First-principles data

According to DFT (r2SCAN), beta-CSi ([001], [110] shear strain component = +1.2%) (remark: doubtful) has an effective mass of electrons of 0.29 m0. Experimentally, unstrained CSi (zincblende, F-43m) has an electron mass of 0.31 m_e. At the PBE+D3 level, Al2AsSbO8 (P222) shows an effective mass of electrons of 0.50 m0. According to RPBE+U, CdBeSSe (P3m1) has an effective mass of electrons of 0.17 m0. According to DFT (PBEsol), CaF$_8$Ga$_2$H$_2$Sr (I4/mmm, tetragonal) (remark: doubtful) has an effective mass of electrons of 3.17 m0.